{"formula": "Ti2MoCo6Ni3", "sg": "#160", "xc": "r2SCAN", "volumetric mass density [g/cm^3]": 8.77, "formation energy ΔEcp relative to the most competing phases [meV/atom]": 73, "cohesive energy Ec [eV atom⁻¹]": 4.93, "density of states at the Fermi level [per eV per atom]": 0.50}
{"formula": "Ba4SiTeSe", "sg": "#24", "xc": "HSE06", "calculated band gap [eV]": 0.93}
{"formula": "NbGe2", "sg": "Cmcm", "xc": "r2SCAN", "cell volume per atom [Å^3/atom]": 16.8}
{"formula": "scheelite-type HfGeO4", "xc": "r2SCAN", "shear modulus G [GPa]": 104, "modulus of elasticity in tension [GPa]": 272}
{"formula": "NaCaPt6Au2B2", "sg": "#191", "xc": "r2SCAN", "cell volume per atom [Å^3/atom]": 16.6}
{"formula": "La2W3O12 (1 1 0) surface", "sg": "#15", "xc": "r2SCAN", "surface energy per unit area [J/m2]": 0.53}
{"formula": "CuTaW3S8", "sg": "P63/mmc", "xc": "r2SCAN", "shear modulus G [GPa]": 40, "modulus of elasticity in tension [GPa]": 104}
{"formula": "CsOCN", "sg": "#46", "xc": "HSE06", "calculated smallest direct band-gap energy Eg,dir [eV]": 5.99, "calculated band gap in the presence of spin-orbit coupling [eV]": 5.96}
{"formula": "Ba5P3", "sg": "R-3m", "xc": "r2SCAN+rVV10", "remark": "the magnetic order is undecided", "maximum on-site magnetic moment [μB]": 0.04, "saturation magnetic polarisation Js [T]": 0.03, "abs((N_↑ − N_↓)/(N_↑ + N_↓)) at EF [%]": 76}
{"formula": "Ba12Al14O33", "sg": "#1", "xc": "r2SCAN", "shear modulus G [GPa]": 41, "modulus of elasticity in tension [GPa]": 105}
{"formula": "Mn2Fe3Ge3", "sg": "#63", "xc": "r2SCAN", "remark": "the magnetic order is undecided", "maximum on-site magnetic moment [μB]": 3.47, "saturation magnetic polarisation Js [T]": 1.46, "abs((N_↑ − N_↓)/(N_↑ + N_↓)) at EF [%]": 34, "E(lowest non-FM order) − E(FM) [meV per magnetic atom]": 2}
{"formula": "HgCdTe2", "sg": "I-42d", "xc": "r2SCAN+rVV10", "volumetric mass density [g/cm^3]": 6.81, "formation energy ΔEcp relative to the most competing phases [meV/atom]": 5, "cohesive energy Ec [eV atom⁻¹]": 2.10}
{"formula": "GaAl(BO3)2 (2-1-16) surface", "sg": "#148", "xc": "r2SCAN", "surface energy per unit area [J/m2]": 1.31}
{"formula": "Gd12Al12O35", "sg": "Pm", "xc": "r2SCAN", "enthalpy of formation [eV atom⁻¹]": -3.52}
{"formula": "C15 NbCo2", "xc": "r2SCAN", "net magnetic moment μ [μB/atom]": 1.11}
{"formula": "Sn(BF4)F", "sg": "#4", "xc": "TASK", "calculated band gap [eV]": 6.45}
{"formula": "K2S2O7", "sg": "#15", "xc": "r2SCAN", "enthalpy of formation [eV atom⁻¹]": -1.81, "expt.": "formation enthalpy = -1984.5 kJ/mol, or -1.8698 eV/atom (monoclinic, 298 K)"}
{"formula": "9R-BaRuO3", "sg": "#166", "xc": "r2SCAN", "shear modulus G [GPa]": 45, "modulus of elasticity in tension [GPa]": 120}
{"formula": "Al23SnB8N32", "sg": "#1", "xc": "HSE06", "calculated band gap [eV]": 2.02}
{"formula": "Na3PbNb4O12", "sg": "Im-3", "xc": "r2SCAN", "enthalpy of formation [eV atom⁻¹]": -2.62}
{"formula": "Bi2O3", "sg": "#63", "case": "ion: Cu, by: interstitial, charge: 1, directions: 1", "xc": "a learned potential (on structures that it relaxed and DFT didn't)", "migration barrier for interstitial Cu⁺ along the easiest path, by a learned potential [eV]": 0.31}
{"formula": "Co2Sn3", "sg": "#15", "xc": "r2SCAN", "cell volume per atom [Å^3/atom]": 19.0}
{"formula": "Sr7CdO8", "sg": "Fm-3m", "xc": "r2SCAN", "cell volume per atom [Å^3/atom]": 16.6}
{"formula": "WMnIr2", "sg": "P4/mmm", "xc": "r2SCAN", "shear modulus G [GPa]": 160, "modulus of elasticity in tension [GPa]": 395}